Computed values

the W/o-HfO$_{2}$/W stack in short circuit ((001)-oriented Pca2_1 film, (110)-oriented metal) (8 cation planes thick, bcc W strained to fit the film, abrupt single-domain model, polarization counted from cubic fluorite, with 1/2 O removed and 1/2 N added for each outermost cation at its top interface, polarized away from the top interface) was studied in r2SCAN+rVV10 (remark: not checked against measurements), where its zero-field P$_{z}$ of the mid-film structure (cubic fluorite reference) equals 59.4 μC cm⁻², its electric flux density D at mid-thickness of the film equals 60.9 μC cm⁻², its out-of-plane strain at the film center relative to bulk with the same in-plane lattice parameters equals -0.3 % and its mean bulk cation–anion polar displacement along the out-of-plane direction equals 0.29 angstrom.
Within r2SCAN+rVV10, a shorted capacitor of polar (Pca21) Hf0.5Zr0.5O2 (001) on Ti-ended TiN(111) and under Au(111) (8 cation planes thick, ordered alloy, rock-salt TiN and fcc Au strained to fit the film, abrupt single-domain model, polarization counted from cubic fluorite, polarized away from the top interface) (remark: not checked against measurements; the film became distorted at an interface) is found to have a zero-field P$_{z}$ of the mid-film structure (cubic fluorite reference) of 34.8 μC cm⁻², an electric flux density D at mid-thickness of the film of 29.8 μC cm⁻², an out-of-plane strain at the film center relative to bulk with the same in-plane lattice parameters of 0.5 % and a mean bulk cation–anion polar displacement along the out-of-plane direction of 0.29 angstrom.
Within r2SCAN+rVV10, the Mo/o-ZrO$_{2}$/Mo stack in short circuit ((001)-oriented Pca2_1 film, (110)-oriented metal) (8 cation planes thick, bcc Mo strained to fit the film, abrupt single-domain model, polarization counted from cubic fluorite, with 1/2 O added and 1/2 H added for each outermost cation at its top interface, polarized away from the top interface) (remark: not checked against measurements) is found to have a zero-field P$_{z}$ of the mid-film structure (cubic fluorite reference) of 55.2 μC cm⁻², an electric flux density D at mid-thickness of the film of 55.5 μC cm⁻², an out-of-plane strain at the film center relative to bulk with the same in-plane lattice parameters of -0.1 % and a mean bulk cation–anion polar displacement along the out-of-plane direction of 0.29 angstrom.
Within r2SCAN+rVV10, a wurtzite-type Ga$_{0.67}$Sc$_{0.33}$N(0001) layer contacted on both sides by grounded CoAl(110) electrodes (8 cation planes thick, ordered alloy with zigzag chains of the rarer cation, CsCl-type CoAl strained to fit the film, abrupt single-domain model) (remark: not checked against measurements; the electrode is strained by up to 6.6%) is found to have an out-of-plane zero-field polarization of the structure at the film center, relative to the layered hexagonal phase of 118.3 μC cm⁻², an electric flux density D at mid-thickness of the film of 120.8 μC cm⁻² and an out-of-plane strain at the film center relative to bulk with the same in-plane lattice parameters of 0.4 %.
a shorted capacitor of tetragonal (P4mm) KNbO3 (001) between Fe(001) electrodes (17 cation planes thick, ending in NbO2, bcc Fe strained to fit the film, abrupt single-domain model) was studied in r2SCAN+rVV10 (remark: not checked against measurements; carriers spilled into the film in r2SCAN+rVV10, so barriers and fields reflect a pinned band edge, not the interface), where its out-of-plane zero-field polarization of the structure at the film center equals 22.9 μC cm⁻².
Within r2SCAN+rVV10, a shorted capacitor of polar (Pca21) Hf0.5Zr0.5O2 (111) between Ru(0001) electrodes (6 cation planes thick, ordered alloy, hcp Ru strained to fit the film, abrupt single-domain model, polarization counted from cubic fluorite, with Al in place of the metal of the electrode's first plane at its top interface, polarized away from the top interface) (remark: not checked against measurements) is found to have a zero-field P$_{z}$ of the mid-film structure (cubic fluorite reference) of 41.6 μC cm⁻², an electric flux density D at mid-thickness of the film of 44.3 μC cm⁻², an out-of-plane strain at the film center relative to bulk with the same in-plane lattice parameters of 0.0 % and a mean bulk cation–anion polar displacement along the out-of-plane direction of 0.17 angstrom.
Within r2SCAN+rVV10, a metal-ferroelectric-metal stack of (111)-oriented Pca2_1 Hf$_{0.5}$Zr$_{0.5}$O$_{2}$ and Pt(111) electrodes at zero bias (6 cation planes thick, ordered alloy, fcc Pt strained to fit the film, abrupt single-domain model, polarization counted from cubic fluorite, with 1 O removed for each outermost cation at its top interface, polarized away from the top interface) (remark: not checked against measurements) is found to have a zero-field P$_{z}$ of the mid-film structure (cubic fluorite reference) of 39.7 μC cm⁻², an electric flux density D at mid-thickness of the film of 42.1 μC cm⁻², an out-of-plane strain at the film center relative to bulk with the same in-plane lattice parameters of -0.2 % and a mean bulk cation–anion polar displacement along the out-of-plane direction of 0.17 angstrom.
Within r2SCAN+rVV10, a short-circuited Ru(0001)/wurtzite AlN(0001)/Ru(0001) capacitor (8 cation planes thick, hcp Ru strained to fit the film, abrupt single-domain model, with 1/3 N added for each outermost cation at its top interface, polarized toward the top interface) (remark: not checked against measurements) is found to have an out-of-plane zero-field polarization of the structure at the film center, relative to the layered hexagonal phase of 134.7 μC cm⁻², an electric flux density D at mid-thickness of the film of 134.4 μC cm⁻², an out-of-plane strain at the film center relative to bulk with the same in-plane lattice parameters of -0.1 % and a mean bulk cation–anion polar displacement along the out-of-plane direction of 0.59 angstrom.
Within r2SCAN+rVV10, a shorted capacitor of wurtzite Al0.67Sc0.33N (0001) on Pt(111) and under Hf-ended HfN(111) (8 cation planes thick, ordered alloy with zigzag chains of the rarer cation, fcc Pt and rock-salt HfN strained to fit the film, abrupt single-domain model, polarized toward the top interface) (remark: not checked against measurements) is found to have an out-of-plane zero-field polarization of the structure at the film center, relative to the layered hexagonal phase of 97.3 μC cm⁻², an electric flux density D at mid-thickness of the film of 93.5 μC cm⁻², an out-of-plane strain at the film center relative to bulk with the same in-plane lattice parameters of -0.9 % and a mean bulk cation–anion polar displacement along the out-of-plane direction of 0.50 angstrom.
a short-circuited IrAl(001)/Ga$_{0.67}$Sc$_{0.33}$N(0001)/IrAl(001) capacitor with a wurtzite film and Al-terminated electrodes (8 cation planes thick, ordered alloy with zigzag chains of the rarer cation, CsCl-type IrAl strained to fit the film, abrupt single-domain model) was studied in r2SCAN+rVV10 (remark: not checked against measurements), where its out-of-plane zero-field polarization of the structure at the film center, relative to the layered hexagonal phase equals 120.3 μC cm⁻², its electric flux density D at mid-thickness of the film equals 124.2 μC cm⁻², its out-of-plane strain at the film center relative to bulk with the same in-plane lattice parameters equals 0.4 % and its mean bulk cation–anion polar displacement along the out-of-plane direction equals 0.58 angstrom.
Within r2SCAN+rVV10, a ferroelectric Pca2_1 Hf$_{0.5}$Zr$_{0.5}$O$_{2}$(001) film sandwiched between N-terminated TiN(111) electrodes under short-circuit conditions (8 cation planes thick, ordered alloy, rock-salt TiN strained to fit the film, abrupt single-domain model, polarization counted from cubic fluorite, with 1/2 H added for each outermost cation at its top interface, polarized toward the top interface) (remark: not checked against measurements; an electrode reconstructed) is found to have a zero-field P$_{z}$ of the mid-film structure (cubic fluorite reference) of 66.4 μC cm⁻², an electric flux density D at mid-thickness of the film of 69.8 μC cm⁻² and an out-of-plane strain at the film center relative to bulk with the same in-plane lattice parameters of -0.7 %.
a wurtzite Al$_{0.67}$Sc$_{0.33}$N(0001) capacitor with short-circuited Mo(110) electrodes (8 cation planes thick, ordered alloy with zigzag chains of the rarer cation, bcc Mo strained to fit the film, single domain, with In in place of all the outermost cations at its top interface, polarized toward the top interface) was studied in r2SCAN+rVV10 (remark: not checked against measurements; an interface reacted), where its out-of-plane zero-field polarization of the structure at the film center, relative to the layered hexagonal phase equals 106.2 μC cm⁻², its electric flux density D at mid-thickness of the film equals 106.9 μC cm⁻² and its out-of-plane strain at the film center relative to bulk with the same in-plane lattice parameters equals 0.2 %.